Calculated properties

[LDA] θ-CuGa2 (P4/mmm), Li substituting for Cu, 1 in 8: density of states within about 0.4 eV of the Fermi level = 0.248 states/eV per atom
[PBEsol] ZrNbC2 (R-3m), neutral C interstitial, 28-atom cell: density of states within about 0.4 eV of the Fermi level = 0.273 states/eV per atom
[MACE-MPA-0 (machine-learned potential)] Ba1 Hf1 O6 Sr1 Ti1 (F-43m, no. 216): volume = 13.6 Å³/atom
[SevenNet-0 (machine-learned potential)] Ba3 O9 Ru2 Sn1 (P-3m1, no. 164): volume = 13.9 Å³/atom
[PBE] karrooite (magnesium dititanate), (001) slab, slab thickness = 10.1 Å: ionization potential = 6.12 eV
[PBEsol] Hg3 S4 Sn1 (Cmmm, no. 65): formation energy = -0.22 eV/atom
[r²SCAN] C3 Nb2 Ta2 (R3m, no. 160), neutral tantalum self-interstitial, 28 atoms/cell: density of states within about 0.4 eV of the Fermi level = 0.345 states/eV per atom
[LAK] 4H-silicon carbide: calculated widest gap near the Fermi level = 3.055 eV, calculated gap between filled and empty levels = 3.055 eV [experiment: band gap 3.2 eV (4H, 298 K)]
[r²SCAN] N3 V2 Zr1 (P-3m1, no. 164): volume = 9.8 Å³/atom
[LDA] C1 Ge1 Si2 (Cm, no. 8), (010) slab, slab thickness = 6.9 Å: ionization potential = 5.06 eV
[LDA (VWN)] RbKW2O6 (Fm-3m): calculated band gap = 0.00 eV
[PBEsol] Si2 Ti1 Zr1, slab model of the (100) surface, around 10 Å in thickness, indices relative to the ordered structure's axes, outermost Zr exchanged for Nb: mean distance to the nearest neighbour = 2.546 Å, height between the outermost atoms = 8.543 Å, distance from a replaced site to the nearest atom of the rest of the film = 2.532 Å